First-principles data

Within DFT (r2SCAN), Zn_In (site 3 of 3) in In3GaAl2N6 [P3m1] (1 in 9) is found to have a ΔE_sub of 0.68 eV.

Within DFT (PBEsol), W3Pd3Si2Ge [P-6] is found to have a V/N of 14.4 Å³ per atom.

Sn2SiGe3(010) [Cm] (4.3 Å film, hydrogen-capped) was studied in PET-OMat-S (machine-learned potential), where its surface energy referenced to the bulk and molecular H2 equals 0.243 J/m^2.

Within DFT (PBEsol), Co3Ni2 [C2/m] is found to have a density of states within about 0.2 eV of the Fermi energy of 0.951 states/eV per atom, a DOS spin polarization near EF of -67.75 % and a max. atomic spin moment ms of 1.738 μB.